r²SCAN gives ZrCuSi (space group I4/mmm) a shear modulus of 98.8 GPa, a Young's modulus of 243 GPa, a Poisson ratio of 0.23, a density of 6.49 g/cm³, a hydrostatic bulk modulus of 151 GPa and a universal anisotropy index of 0.23.